When Co23Rh24AgAs24 in Pm is calculated with r2SCAN, the formation energy is -0.23 eV per atom.
We ran r2SCAN+rVV10 on TlPdF6 in P-1 and found that its formation energy is -1.73 eV per atom.
When ThCo in Cmcm is calculated with r2SCAN, the formation energy is -0.17 eV per atom.
We ran r2SCAN on Ni3Pt7 in P4/mmm and found that its formation energy is -0.09 eV per atom. Experiment gives Pt0.7Ni0.3 (alloy, Fm-3m) a formation enthalpy of -7.238 kJ/mol (298 K, solid solution, from solid Pt and Ni).
When Sr8LaZr7O24 in P-1 is calculated with r2SCAN0, the formation energy is -3.50 eV per atom.
We ran r2SCAN on Nb2Pt3 in Immm and found that its formation energy is -0.72 eV per atom.
When MgTiN2 in R-3m is calculated with r2SCANh, the formation energy is -1.59 eV per atom.
We ran rev-vdW-DF2 on aluminum monoselenide in R3m and found that its formation energy is -0.73 eV per atom.